DFT-HSE06 run on KNaTeBr4Cl2 (C2, No. 5) (remark: doubtful: it includes the strain energy of another functional's geometry) finished: mixing enthalpy with respect to P312 KNaTeBr6 and P312 KNaTeCl6 = 0.252 meV atom⁻¹